First-principles data

DFT (r2SCAN) gives ScInB₂O₆ (space group R-3) an ε∞ (r2SCAN) of 3.54.